compound; case; theory; remark; standard deviation over sites of the vertical level above valence band (charge -4 to -3) [eV]
amorphous Ta2O5; palladium-on-tantalum substitution; HSE; "this method missed its lab check; a learned potential made the glass"; 0.47